{"compound": "ThLiCsSe3", "space_group": "Cmcm", "method": "r2SCAN", "E_f [eV atom⁻¹]": -1.84}
{"compound": "Ni2MoO6", "space_group": "P-31m", "method": "r²SCAN+U", "E_f [eV atom⁻¹]": -1.27}
{"compound": "SnCuNaS3", "space_group": "Cmcm", "method": "r²SCAN+rVV10", "E_f [eV atom⁻¹]": -0.64}
{"compound": "magnesium difluoride", "space_group": "P4_2/m", "measured": "MgF2 (P42/mnm): formation enthalpy -263.5 kcal/mol (single crystal, 298 K)", "method": "PBE", "E_f [eV atom⁻¹]": -3.45}
{"compound": "P2I4NH3", "space_group": "P1", "method": "r²SCAN+D4", "E_f [eV atom⁻¹]": -0.17}
{"compound": "CaTi2O4", "space_group": "Cmcm", "method": "r²SCAN+U", "E_f [eV atom⁻¹]": -3.28}
{"compound": "SnLa", "space_group": "I4/mmm", "method": "PBE", "E_f [eV atom⁻¹]": -0.74}
{"compound": "Cu3Mn4F14", "space_group": "P3", "method": "r2SCAN", "E_f [eV atom⁻¹]": -2.40}
{"compound": "Ta2HgBa3O9", "space_group": "P-3c1", "method": "r²SCANh", "E_f [eV atom⁻¹]": -2.90}
{"compound": "MnCuLiSe2", "space_group": "Fdd2", "method": "r2SCAN", "E_f [eV atom⁻¹]": -0.81}
{"compound": "OsRuGd", "space_group": "Imma", "method": "r2SCAN", "E_f [eV atom⁻¹]": -0.24}
{"compound": "antifluorite dirubidium selenide", "space_group": "Fm-3m", "method": "r²SCAN+rVV10", "E_f [eV atom⁻¹]": -1.26}
{"compound": "Cr4MnCdS8", "space_group": "F-43m", "method": "r2SCAN", "E_f [eV atom⁻¹]": -1.06}
{"compound": "AlCuPN3", "space_group": "C222_1", "method": "r²SCANh", "E_f [eV atom⁻¹]": -0.77}
{"compound": "ZnAu5Pr", "space_group": "I-4m2", "method": "r2SCAN", "E_f [eV atom⁻¹]": -0.52}
{"compound": "GaTlF4", "space_group": "P4/mbm", "method": "HSEsol", "E_f [eV atom⁻¹]": -2.50}
{"compound": "VTiLiO4", "space_group": "C2/m", "method": "r²SCAN+U", "E_f [eV atom⁻¹]": -2.78}
{"compound": "MgH5B", "space_group": "P3m1", "method": "r²SCANh", "E_f [eV atom⁻¹]": -0.18}
{"compound": "GaCr3Se6", "space_group": "P31m", "method": "PBE", "E_f [eV atom⁻¹]": -0.46}
{"compound": "lanthanum mononitride", "space_group": "Fm-3m", "measured": "LaN (rock salt, Fm-3m): formation enthalpy -302 kJ/mol, or -1.57 eV/atom", "method": "r²SCAN+rVV10", "E_f [eV atom⁻¹]": -1.58}
{"compound": "UB8", "space_group": "R-3m", "method": "PBE", "E_f [eV atom⁻¹]": -0.06}
{"compound": "τ-Co21Ta2B6", "method": "r2SCAN", "E_f [eV atom⁻¹]": -0.20}
{"compound": "delafossite silver iron oxide", "space_group": "R-3m", "method": "r²SCAN+U", "E_f [eV atom⁻¹]": -1.17}
{"compound": "TlGeCl3", "space_group": "P6_3mc", "system": "no spin", "method": "r2SCAN", "E_f [eV atom⁻¹]": -1.00}
{"compound": "Ni5BaAs3", "space_group": "Cmcm", "method": "r2SCAN", "E_f [eV atom⁻¹]": -0.54}
{"compound": "Co4I3Br3Cl2", "space_group": "P2", "method": "r²SCAN+U+rVV10", "E_f [eV atom⁻¹]": -0.57}
{"compound": "ordered Ba0.2Sr0.8O", "space_group": "R-3m", "method": "HSEsol", "E_f [eV atom⁻¹]": -2.80}
{"compound": "CoBaKF6", "space_group": "F-43m", "method": "r²SCAN+U", "E_f [eV atom⁻¹]": -3.11}
{"compound": "Ba8Ni", "space_group": "P-6m2", "method": "r2SCAN", "E_f [eV atom⁻¹]": -0.01}
{"compound": "lithium metaarsenite", "space_group": "P2/c", "method": "r2SCAN", "E_f [eV atom⁻¹]": -1.71}
{"compound": "CsPF6", "space_group": "R-3", "measured": "CsPF6 (Fm-3m): formation enthalpy -2379 kJ/mol, or -3.082 eV/atom (298 K)", "method": "r²SCAN0", "E_f [eV atom⁻¹]": -3.14}
{"compound": "CdMoO6Se", "space_group": "P2_1", "method": "r²SCAN+rVV10", "E_f [eV atom⁻¹]": -1.54}